[r2SCAN meta-GGA] GaRu2Cr in #225: lowest optical phonon at the zone centre (negative if imaginary) = 209.9 cm⁻¹